tetragonal Ni2Cu2Al3 [I4mm, No. 107], biaxially strained by +1.2% in the (001) plane by PBEsol => DOS within ~0.2 eV of EF 0.339 states/eV per atom, ΔE vs. the undeformed cell 1.172 meV/atom, mean in-plane stress σ∥ (positive = tensile) 1.640 GPa
monoclinic Mg2Rh2Ga3 [C2/m, No. 12] by SevenNet-l3i5 (machine-learned potential) (remark: doubtful: it relaxed to a cell whose proportions differ from the given one's by over 8%) => formation energy per atom -0.57 eV atom⁻¹